Computed values

With LDA, we obtain for In3N2As (space group I-4m2) a C33 of 111.0 GPa, a C44 of 38.88 GPa, a Poisson's ratio (Hill) of 0.367, a HV (empirical estimate) of 4.418 GPa, a vL (polycrystal) of 4.608 km/s and a transverse acoustic velocity vT in polycrystalline form of 2.113 km/s.
With PBEsol, we obtain for Ag6InSb (space group I4/mmm) a C33 of 142.7 GPa, a C44 of 39.16 GPa, a Poisson's ratio (Hill) of 0.396, a vL (polycrystal) of 3.549 km/s, a transverse acoustic velocity vT in polycrystalline form of 1.474 km/s and a ΘD (elastic) of 187.6 K.
Calculations on Sc4Pt3In (space group R-3m) with r²SCAN yield a C33 of 189.4 GPa, a C44 of 26.16 GPa, a Poisson's ratio (Hill) of 0.374, a vL (polycrystal) of 4.197 km/s, a transverse acoustic velocity vT in polycrystalline form of 1.884 km/s and a ΘD (elastic) of 238.0 K.
With r²SCAN, we obtain for Co4MgIn3 (space group P4/mmm) a C33 of 218.5 GPa, a C44 of 97.11 GPa, a Poisson's ratio (Hill) of 0.262, a vL (polycrystal) of 5.286 km/s, a transverse acoustic velocity vT in polycrystalline form of 3.003 km/s and a ΘD (elastic) of 408.9 K.
With PBEsol, we obtain for WRu8 (space group I4/mmm) a C33 of 499.0 GPa, a C44 of 243.7 GPa, a Poisson's ratio (Hill) of 0.272, a vL (polycrystal) of 6.585 km/s, a transverse acoustic velocity vT in polycrystalline form of 3.683 km/s and a ΘD (elastic) of 510.9 K.
With PBEsol, we obtain for ZnY2SiN4 (space group I-42m) (same cell size and shape as ZnY2GeN4) a C33 of 153.4 GPa, a C44 of 26.57 GPa, a Poisson's ratio (Hill) of 0.372, a vL (polycrystal) of 5.650 km/s, a transverse acoustic velocity vT in polycrystalline form of 2.552 km/s and a ΘD (elastic) of 351.2 K.
Calculations on LaCuP (space group P63/mmc) (same cell size and shape as LaPdP) with r²SCAN yield a C33 of 102.7 GPa, a C44 of 53.38 GPa, a Poisson's ratio (Hill) of 0.261, a vL (polycrystal) of 4.640 km/s, a transverse acoustic velocity vT in polycrystalline form of 2.639 km/s and a ΘD (elastic) of 316.1 K.
Calculations on Ti2V3Cu (space group R-3m) with HSEsol yield a C33 of 334.9 GPa, a C44 of 81.49 GPa, a Poisson's ratio (Hill) of 0.313, a vL (polycrystal) of 6.683 km/s, a transverse acoustic velocity vT in polycrystalline form of 3.484 km/s and a ΘD (elastic) of 483.7 K.
Calculations on ordered PbCd0.5Zn0.5OS (space group P3m1) with r2SCAN+rVV10 yield a C33 of 101.5 GPa, a C44 of 23.94 GPa and a Poisson's ratio (Hill) of 0.348.
Calculations on Cu8Ru (space group I4/mmm) with PBEsol yield a C33 of 213.8 GPa, a C44 of 93.76 GPa, a Poisson's ratio (Hill) of 0.364, a vL (polycrystal) of 5.134 km/s, a transverse acoustic velocity vT in polycrystalline form of 2.372 km/s and a ΘD (elastic) of 351.1 K.
Calculations on BaTiTe3 (space group P3m1) with PBEsol yield a C33 of 55.64 GPa, a C44 of 20.66 GPa, a Poisson's ratio (Hill) of 0.334, a vL (polycrystal) of 3.294 km/s, a transverse acoustic velocity vT in polycrystalline form of 1.645 km/s and a ΘD (elastic) of 172.4 K.
With rVV10, we obtain for Zr3Se2Te4 (space group P-3m1) a C33 of 43.37 GPa, a C44 of 13.46 GPa and a Poisson's ratio (Hill) of 0.236.
With PBEsol, we obtain for Rh4Zn3As (space group I4/mmm) a C33 of 287.2 GPa, a C44 of 84.17 GPa, a Poisson's ratio (Hill) of 0.327, a vL (polycrystal) of 5.401 km/s, a transverse acoustic velocity vT in polycrystalline form of 2.740 km/s and a ΘD (elastic) of 386.2 K.
Calculations on Ti3Mo4 (space group I4/mmm) with HSE06 yield a C33 of 274.2 GPa, a C44 of 73.37 GPa, a Poisson's ratio (Hill) of 0.296, a vL (polycrystal) of 6.203 km/s, a transverse acoustic velocity vT in polycrystalline form of 3.336 km/s and a ΘD (elastic) of 441.4 K.
Calculations on NiSe2 (space group P63mc) with LDA yield a C33 of 78.95 GPa, a C44 of 4.20 GPa and a Poisson's ratio (Hill) of 0.383.
With PBEsol, we obtain for NiIr7 (space group I4/mmm) (on the lattice of NiCu7) a C33 of 1260 GPa, a C44 of 513.0 GPa, a Poisson's ratio (Hill) of 0.308, a vL (polycrystal) of 7.387 km/s, a transverse acoustic velocity vT in polycrystalline form of 3.894 km/s and a ΘD (elastic) of 579.9 K.